SrHfSi2O7 (C2) by DFT (r2SCAN) => mean Sr Bader volume 16.4 Å³, mean Hf Bader volume 10.2 Å³, mean Si Bader volume 2.8 Å³, mean O Bader volume 15.5 Å³
Mn2CoInC (manganese cobalt indium carbide) (P4/mmm) by DFT (r2SCAN) => mean Mn Bader volume 11.1 Å³, mean Co Bader volume 12.1 Å³, mean In Bader volume 19.3 Å³, mean C Bader volume 10.1 Å³